GaP, complex formed by tellurium at the phosphorus position and a phosphorus monovacancy (Te_P–V_P), charge +1, spin 1/2, about C1 symmetry, nucleus: Ga with 2 P at 2.41 to 2.43 Å, 1 Ga at 2.70 Å and 1 Te at 2.89 Å, 3.46 Å from the atom with the most spin by PBEsol on HSE06 geometries (remark: this charge is never the stable one) -> spin-up minus spin-down electron count in the atom's Voronoi cell 0.070 electrons
α-Al2O3 (R-3c), complex formed by carbon at the aluminum position and gallium at the aluminum position (C_Al–Ga_Al), charge 0, spin 1/2, about C1 symmetry, nucleus: Ga with 6 O at 1.79 to 2.23 Å, part of the defect, 3.18 Å from the atom with the most spin by hybrid DFT (HSE06) (remark: this charge is never the stable one) -> spin-up minus spin-down electron count in the atom's Voronoi cell 0.009 electrons, site-projected net spin of s character (PAW sphere) 0.003 electrons, integrated p spin density inside the atomic PAW sphere 0.004 electrons, atomic d spin population ρd (PAW sphere) 0.002 electrons
3C-SiC, complex formed by boron at the carbon position and phosphorus at the silicon position (B_C–P_Si), 3C polytype, charge +1, spin 1/2, about Cs symmetry, nucleus: P with 3 C at 1.83 Å and 1 B at 1.86 Å, part of the defect, 1.86 Å from the atom with the most spin by PBEsol on HSE06 geometries (remark: probably depends on the cell's size) -> spin-up minus spin-down electron count in the atom's Voronoi cell 0.007 electrons
cubic In2O3, complex formed by silicon at the indium position and zinc at the indium position (Si_In–Zn_In), charge +1, spin 1/2, on the In site with 6 O at a mean 2.19 Å and the In site with 6 O at a mean 2.19 Å, about C1 symmetry, nucleus: Si with 4 O at 1.65 to 1.68 Å, part of the defect, 2.63 Å from the atom with the most spin by PBEsol on HSE06 geometries (remark: a lower, rearranged state exists) -> spin-up minus spin-down electron count in the atom's Voronoi cell -0.005 electrons
monoclinic HfO2 (P21/c), Sc on Hf's site next to a vacancy of O, charge +2, spin 1/2, on the O site with 3 Hf at a mean 2.08 Å, about C1 symmetry, nucleus: Hf with 6 O at 2.02 to 2.22 Å, 3.61 Å from the atom with the most spin by r²SCAN on HSE06 geometries -> spin-up minus spin-down electron count in the atom's Voronoi cell -0.001 electrons
cassiterite (SnO2), carbon at the oxygen position (C_O), charge +3, spin 1/2, about C1 symmetry, nucleus: Sn with 4 O at 1.96 to 2.12 Å and 1 C at 2.18 Å, 2.18 Å from the atom with the most spin by r²SCAN on HSE06 geometries (remark: this charge is never the stable one; a lower, rearranged state exists) -> spin-up minus spin-down electron count in the atom's Voronoi cell 0.065 electrons
Ge, vanadium on a lattice site, at the measured lattice, charge -1, spin 1, about Td symmetry, nucleus: Ge with 3 Ge at 2.44 Å and 1 V at 2.47 Å, 2.47 Å from the atom with the most spin, mean of 4 alike by DD-PBE0 on HSE06 geometries -> spin-up minus spin-down electron count in the atom's Voronoi cell -0.019 electrons
rutile TiO2 (P42/mnm), Fe on Ti's site, charge -1, spin 5/2, about D2h symmetry, nucleus: Ti with 6 O at 1.92 to 2.00 Å, 2.96 Å from the atom with the most spin, mean of 2 alike by r²SCAN on HSE06 geometries -> spin-up minus spin-down electron count in the atom's Voronoi cell 0.003 electrons
ZrHfO4 (Pc), tungsten at the hafnium position (W_Hf), polar orthorhombic phase, Hf and Zr in alternate (001) planes, charge +1, spin 1/2, about C1 symmetry, nucleus: W with 7 O at 1.93 to 2.21 Å, part of the defect and with the most spin by hybrid DFT (HSE06) -> spin-up minus spin-down electron count in the atom's Voronoi cell 0.754 electrons, site-projected net spin of s character (PAW sphere) 0.041 electrons, integrated p spin density inside the atomic PAW sphere 0.003 electrons, atomic d spin population ρd (PAW sphere) 0.739 electrons
GaN, molybdenum in an interstitial position (Mo_i), charge +3, spin 3/2, about Cs symmetry, nucleus: Ga with 4 N at 1.91 to 2.02 Å, 2.81 Å from the atom with the most spin by hybrid DFT (HSE06) -> spin-up minus spin-down electron count in the atom's Voronoi cell 0.007 electrons, site-projected net spin of s character (PAW sphere) 0.001 electrons, integrated p spin density inside the atomic PAW sphere -0.006 electrons, atomic d spin population ρd (PAW sphere) 0.007 electrons
zinc-blende InP (F-43m), O on P's site next to S on P's site, charge +1, spin 1/2, about Cs symmetry, nucleus: In with 1 O at 2.31 Å and 3 P at 2.56 to 2.58 Å, 3.73 Å from the atom with the most spin by PBEsol on HSE06 geometries (remark: this charge is never the stable one) -> spin-up minus spin-down electron count in the atom's Voronoi cell 0.052 electrons
Si, complex formed by tin on a lattice site and nickel in an interstitial position (Sn_Si–Ni_i), charge +1, spin 1/2, about Cs symmetry, nucleus: Si with 4 Si at 2.36 Å, 5.9 Å from the atom with the most spin, mean of 2 alike by r²SCAN on HSE06 geometries (remark: sensitive to the k-mesh) -> spin-up minus spin-down electron count in the atom's Voronoi cell 0.016 electrons
β-Si3N4 (P63/m), Nb on Si's site, charge 0, spin 1/2, about Cs symmetry, nucleus: Si with 4 N at 1.73 to 1.75 Å, 4.58 Å from the atom with the most spin by r²SCAN on HSE06 geometries -> spin-up minus spin-down electron count in the atom's Voronoi cell 0.004 electrons
sinoite (Si2N2O), complex formed by aluminum at the silicon position and boron at the silicon position (Al_Si–B_Si), charge -1, spin 1/2, about C1 symmetry, nucleus: Si with 1 O at 1.62 Å and 3 N at 1.70 to 1.77 Å, 1.77 Å from the atom with the most spin by PBEsol on HSE06 geometries -> spin-up minus spin-down electron count in the atom's Voronoi cell 0.005 electrons
m-ZrO2, complex formed by lanthanum at the zirconium position and nitrogen at the oxygen position (La_Zr–N_O), charge +3, spin 1/2, on the O site with 3 Zr at a mean 2.09 Å, about C1 symmetry, nucleus: Zr with 7 O at 2.02 to 2.30 Å and 1 N at 2.58 Å, 2.58 Å from the atom with the most spin by r²SCAN on HSE06 geometries -> spin-up minus spin-down electron count in the atom's Voronoi cell 0.003 electrons
β-Ga2O3 (C2/m), Cl on O's site next to Fe on Ga's site, charge +1, spin 5/2, on the O site with 3 Ga at a mean 1.91 Å and the Ga site with 6 O at a mean 2.00 Å, about C1 symmetry, nucleus: Fe with 5 O at 1.93 to 2.13 Å and 1 Cl at 2.40 Å, part of the defect and with the most spin by hybrid DFT (HSE06) -> spin-up minus spin-down electron count in the atom's Voronoi cell 4.276 electrons, site-projected net spin of s character (PAW sphere) 0.013 electrons, integrated p spin density inside the atomic PAW sphere 0.024 electrons, atomic d spin population ρd (PAW sphere) 4.197 electrons
cubic diamond (C), vanadium on a lattice site, charge 0, spin 1/2, about D2d symmetry, nucleus: V with 12 C at 1.81 to 2.58 Å, part of the defect and with the most spin by hybrid DFT (HSE06) -> spin-up minus spin-down electron count in the atom's Voronoi cell 0.914 electrons, site-projected net spin of s character (PAW sphere) 0.010 electrons, integrated p spin density inside the atomic PAW sphere -0.003 electrons, atomic d spin population ρd (PAW sphere) 0.933 electrons
zinc-blende SiGe (F-43m), Zn on Si's site, an ordered alloy, charge 0, spin 1, about C3v symmetry, nucleus: Si with 4 Ge at 2.39 to 2.41 Å, 4.68 Å from the atom with the most spin, mean of 3 alike by r²SCAN on HSE06 geometries (remark: probably depends on the cell's size) -> spin-up minus spin-down electron count in the atom's Voronoi cell 0.017 electrons
AlN, complex formed by beryllium at the aluminum position and scandium at the aluminum position (Be_Al–Sc_Al), charge 0, spin 1/2, about C1 symmetry, nucleus: Sc with 4 N at 2.04 to 2.08 Å, part of the defect, 3.78 Å from the atom with the most spin by DD-PBE0 on HSE06 geometries -> spin-up minus spin-down electron count in the atom's Voronoi cell -0.001 electrons
α-quartz SiO2 (P3221), Hf on Si's site next to Sn on Si's site, charge +1, spin 1/2, about C1 symmetry, nucleus: Hf with 6 O at 1.89 to 2.76 Å, part of the defect, 2.28 Å from the atom with the most spin by PBEsol on HSE06 geometries -> spin-up minus spin-down electron count in the atom's Voronoi cell -0.011 electrons
MgO (Fm-3m), Ga on Mg's site next to Na on Mg's site, charge -1, spin 1/2, about C2v symmetry, nucleus: Ga with 6 O at 2.08 to 2.29 Å, part of the defect and with the most spin by PBEsol on HSE06 geometries (remark: this charge is never the stable one) -> spin-up minus spin-down electron count in the atom's Voronoi cell 0.316 electrons
hafnon (HfSiO4), complex formed by fluorine at the oxygen position and antisite silicon on the hafnium sublattice (F_O–Si_Hf), charge +2, spin 1/2, about C1 symmetry, nucleus: Si with 5 O at 1.69 to 1.93 Å and 1 Si at 2.52 Å, part of the defect, 3.15 Å from the atom with the most spin by PBEsol on HSE06 geometries -> spin-up minus spin-down electron count in the atom's Voronoi cell -0.002 electrons